NbMoS3Se [#156], P substituting for S (site 1 of 3), on 1 of 12 sublattice sites by GFN1-xTB (tight binding) (remark: doubtful: it relaxed to a cell whose proportions differ from the given one's by over 8%) → electronic DOS in a window of about ±0.4 eV centered on the Fermi energy 0.674 states/eV per atom
ordered Sn0.125Si0.375Ge0.5 [#24], neutral Ge-site vacancy (next to 2 Si and 2 Sn), 32-atom supercell, elemental reference states by AM05 (remark: doubtful: it includes the strain energy of another functional's geometry) → defect formation energy 1.89 eV
PbSnO2 [#129] by LDA → calculated lowest direct band-gap energy E_dir 1.617 eV
TiGeO4 [#65], neutral Ge-on-Ti antisite defect, 24 atoms per supercell by PBEsol → calculated largest eigenvalue gap in the neighborhood of the Fermi level 1.494 eV, calculated energy of the lowest unoccupied state relative to the highest occupied state 1.494 eV
AgCuIn4 [#97] by optB88-vdW → electronic DOS in a window of about ±0.4 eV centered on the Fermi energy 0.397 states/eV per atom
scotlandite (lead sulfite), (010) surface, 5.4 Å thick film by PBE → valence band maximum below the vacuum level 6.27 eV
In2TeSe [P4/mmm] by r2SCAN (remark: without LO-TO splitting) → top zone-centre optical mode 135 cm^-1
ordered GaAs0.6Sb0.4 [#8], neutral Ga-site vacancy (site 5 of 5), 30 atoms per supercell by PBEsol (remark: doubtful: the moment doesn't fit the electron count, so bands are partly filled on this k-mesh) → total magnetic moment per cell 0.532 Bohr magnetons, maximum spin magnetic moment on a single atom 0.053 Bohr magnetons